First-principles data

Crystal  System  Theory  Remark  Core-level Cl 2p3/2 binding energy (from the vacuum level of the adsorbate-free surface, calibrated to one measured line) [eV]
C-type (bixbyite) In₂O₃(111) without adsorbates  Cl atom (in ClH2Si; bonded to Si) of reacted SiH2Cl2 (split into ClH2Si (on O) and Cl (on In)), coverage 0.56 per nm²  r2SCAN ΔSCF on r2SCAN+rVV10 geometries  its lab check passed, but had no case like this; other products may be lower  205.75